DFT results

An O atom (neighbours Ga at 1.96 Å (which has 3 O), Ga at 2.04 Å (5 O), In at 2.16 Å (5 O), Zn at 2.32 Å (5 O), Zn at 2.47 Å (4 O); 2.73 Å from the defect) at an O vacancy holding one H (charge 0; as H on metal; the missing O was bonded to 3 In and 1 Zn; nearest metals Zn at 1.8 Å, In at 2.2 Å, In at 2.4 Å, In at 2.6 Å and Zn at 3.0 Å) in glassy InGaZnO$_{4}$ was studied in HSE06 on r2SCAN geometries (remark: a learned potential made the glass; it may ionize in a larger cell; this form is never the stable one in HSE06), where its s-orbital spin population in the atom's PAW sphere equals 0.010 electrons and its p-electron spin moment of the atom within its PAW sphere equals 0.047 electrons.